a-In-Zn-O (cation ratio In:Zn = 1:1), O atom (bonded to 4 Zn; 2.72 Å from the defect) at interstitial H (charge -1; as H on metal; nearest metals Zn at 1.6 Å, In at 1.9 Å, Zn at 2.2 Å, In at 3.2 Å and In at 3.2 Å)
functional: r2SCAN meta-GGA
remark: not checked against measurements; a learned potential made the glass; usually not the lowest form at this charge; without the cell's charged background, about 0.2 eV higher per unit of positive charge; with the core hole its sign may differ
ΔE_B(O 1s, initial state) with respect to the pristine-film O average: 0.20 eV
O 1s binding energy shift in the initial-state approximation, relative to the same atom without the defect: -0.20 eV